Calculated properties

Calculations on CoFeRu4Sc6 [P4/mmm, #123] (1:1 superlattice) with WC yield a net magnetic moment μ of 0.11 Bohr magnetons per atom.

With HSE06, we obtain for Heusler GaCo2Fe a net magnetic moment μ of 1.38 Bohr magnetons per atom. Experimentally, it has a saturation moment per atom of 1.3 μB (low temperature compared to Tc, SQUID magnetometry).

Calculations on CuDyOTe [P4/nmm, #129] with r2SCAN+SOC yield a net magnetic moment μ of 1.21 Bohr magnetons per atom.

With r2SCAN, we obtain for CoMnSi [Pnma, #62] a net magnetic moment μ of 1.32 Bohr magnetons per atom.

Calculations on AuCuNi6 [P2/m, #10] (1:1 superlattice) with TM yield a net magnetic moment μ of 0.42 Bohr magnetons per atom.

Calculations on manganosite (MnO) with r2SCAN (remark: not the ground state) yield a net magnetic moment μ of 2.50 Bohr magnetons per atom.

With LDA, we obtain for NdPt2Ge2 [I4/mmm] a net magnetic moment μ of 0.70 Bohr magnetons per atom.

With PBEsol, we obtain for RhCoTiSi [Cmme, #67] (1:1 superlattice) a net magnetic moment μ of 0.02 Bohr magnetons per atom.